Computed values

| formula | symmetry | method | D(E) averaged from about 0.4 eV below to about 0.4 eV above E_F [states/eV per atom] | maximum phonon frequency at Γ (simulation cell) [cm^-1] | ΔE_mix vs. I4mm SrPdAl3 and I4mm SrCuAl3 [meV per atom] |
|---|---|---|---|---|---|
| orthorhombic intermetallic Sr2CuPdAl6 | Amm2 | DFT-HSE06 | 0.340 | 312.5 | -0.932 |